tetragonal Y2ScZn3 (#123) was studied in r2SCAN, where its intrinsic resistivity at 300 K equals 42.8 μΩ cm.